First-principles data

DFT-LDA run on antiparallel bilayer of H-WTe2 on H-MoTe2 midway between AbA BaB and AbA CbC stacking, sites lettered from the bottom, anions in capitals, strained to a common lattice (remark: not checked against measurements) finished: stacking energy relative to AbA BaB = 53.89 meV per unit cell, distance from the top atomic plane of the lower layer to the bottom atomic plane of the upper layer = 3.559 angstrom, electrostatic potential jump from the vacuum below to the vacuum above = 39.4 mV
PBE0-D3(BJ)//ωB97X-D3(BJ) run on electron-induced loss of a singly charged fluorine cation from gas-phase CH3CF2CH3 leaving neutral CH3CFCH3 and 2 free electrons, parent molecule: 2,2-difluoropropane finished: thermochemical threshold E_th(0 K) = 22.45 eV
PBE0-D3(BJ)/SMD//B3LYP-D4 run on H2O + GeH(GeH3)(SiH3)2 → GeH4 + GeH(OH)(SiH3)2 (in water), undissociated molecules at 1 mol/L in pure water, no explicit solvent (remark: checked against only a few measurements) finished: free energy of reaction ΔG_r (T = 25 °C) = 32.5 kJ/mol
rev-vdW-DF2 run on Ta(C2H4)F4 adsorbate on Al3Ta(110), Al-terminated (remark: some starts fell apart, so it may be short-lived) finished: total net Bader charge summed over the adsorbate atoms = -2.04 e, change in work function due to adsorption of one adsorbate per 1.4 nm² = 0.63 eV, highest unscaled harmonic adsorbate frequency ω_max = 3042 cm⁻¹
HISS run on an N dangling bond (backed by two Ga and one Al) near the interface of Si3N4 on the polar faces of Al0.25Ga0.75N, 1.0 Å into the Al0.25Ga0.75N from interface 2, the N face, (000-1), of Al0.25Ga0.75N against Si3N4 (remark: one site in one model; shallow levels aren't counted; the defect moves or rebonds away from this site) finished: preferred charge state in the p-type limit (Fermi level at the Al0.25Ga0.75N VBM) = 1 e, lowest-energy charge state with the Fermi level at the Al0.25Ga0.75N CBM = -1 e
PBEsol + Kubo-Greenwood run on tungsten in Im-3m, randomly distributed substitutional Al on W sites, 6.0 per 100 lattice sites, atoms at rest, averaged over directions (remark: not checked against measurements; spin-orbit coupling, which is left out, would probably raise it) finished: residual electrical resistivity = 54.1 micro-ohm cm, specific residual resistivity of the defects ρ_0/c = 9.0 μΩ cm per % of sites
HSE06 hybrid DFT run on H interstitial in amorphous In-Ga-Zn-O (In:Ga:Zn = 5:1:3), 168-atom sample no. 3, Fermi level at the conduction band minimum, against ½H2 (remark: a learned potential made the glass; not checked against measurements) finished: formation energy E^f[X^q] of the lowest-energy site, q = +1 = -1.41 eV, lowest formation energy over sites at charge -1, considering only hydride configurations at -1 = 1.22 eV
HSE06 on r2SCAN geometries run on amorphous In-Ga-Zn-O (In:Ga:Zn = 1:1:2), Zn atom (bonded to 5 O at 2.00 to 2.25 Å), defect-free, quenched sample 4 (remark: such values missed their lab check; a learned potential made the glass) finished: C_Q(⁶⁷Zn) = -10.0 MHz
ωB97M-V//ωB97X-D3(BJ) run on the gas-phase ion-pair formation e⁻ + AlEtCl2 → AlEtCl⁺ + Cl⁻ + e⁻ (remark: not checked against measurements) finished: thermochemical threshold E_th(0 K) = 8.31 eV
transition-state theory with Eckart tunneling on CCSD(T)//ωB97X-D3(BJ) run on SiH2I2 + HI → SiHI3 + H2 (gas-phase protonolysis) (remark: the same calculation in ωB97M-V missed its lab check on rates; its basis overbinds saddles with such heavy atoms, so the barrier is probably too low) finished: log10 k at 100 °C (high-pressure limit, k in cm³ molecule⁻¹ s⁻¹) = -36.0, log10 k at 200 °C (high-pressure limit, k in cm³ molecule⁻¹ s⁻¹) = -31.1, log10 k at 300 °C (high-pressure limit, k in cm³ molecule⁻¹ s⁻¹) = -27.9, log10 k at 400 °C (high-pressure limit, k in cm³ molecule⁻¹ s⁻¹) = -25.6
rev-vdW-DF2 run on rhodium (111) surface with adsorbed CO, 1.01 nm² cell (remark: the surface itself rearranges; a forced packing, past saturation) finished: work function for an areal density of 16.9 adsorbates per nm² = 7.30 eV, mean net charge per adsorbate from Bader analysis, coverage 16.9 per nm² = -0.17 e
DFT-LDA run on oxygen-deficient Gd-doped rutile TiO2 (2 Ti-site Gd and 1 O vacancy in 12 f.u.), lowest arrangement found, stress-free, space group P1, the ideal rutile cell's axes a ≤ b (remark: not checked against measurements; the rutile cell is partly reconstructed; the rutile cell can't hold a distortion that may lower it) finished: unit-cell edge length a = 4.597 angstrom, lattice constant b = 4.617 angstrom, c = 3.069 angstrom, V/f.u. = 32.48 Å^3, maximum lattice angle deviation from 90° = 4.2 deg
r2SCAN+rVV10 run on rutile TiO2 with 2 In for Ti and 1 O vacancy in 12 formula units, lowest arrangement found, stress-free, space group Pm, the ideal rutile cell's axes a ≤ b (remark: not checked against measurements; the rutile cell can't hold a distortion that may lower it; undoped rutile TiO2 comes out much too soft; includes local shifts around the defects) finished: avg. Ti polar shift ∥ a = 0.039 angstrom, average Ti polar off-centering along b = 0.039 angstrom, polar displacement parallel to c averaged over titanium sites = 0.005 angstrom
r2SCAN+rVV10 run on noncentrosymmetric orthorhombic Pca2₁ polymorph of ZrO2, (001) film at +1% biaxial strain, uniform polarization reversal with oxygen crossing the cation planes, through Pbcm (remark: this method missed its lab check; real films switch at far lower fields) finished: homogeneous-switching coercive field from the path's steepest slope, forward = 13.7 MV/cm, intrinsic coercive field for backward switching, from the steepest slope of the energy path = 13.6 MV/cm
r2SCAN meta-GGA run on interstitial H in amorphous InGaZnO4 of low density (5.24 g/cm³), 168-atom sample no. 5 (remark: a learned potential made the glass; the activation energy is too high, to judge by measurements) finished: percolation threshold energy for long-range hopping above the most stable site, charge state +1 = 1.24 eV
DFT (PBEsol) run on B at the Ir(111)/TaN(0001) coincidence interface with Ta-terminated WC-type TaN, one solute atom per 1.02 nm², matched at 16:13 surface cells, rotated by 13.9°, TaN strained by 2.7% and 2.7% (remark: the same calculation in r2SCAN missed its lab check; an idealized interface, with no sites tried inside the TaN; the conductor would break within itself first) finished: Rice-Wang embrittlement energy per solute atom, signed negative for embrittlers and positive for cohesion enhancers, solute ending up on the Ir fracture surface = -0.26 eV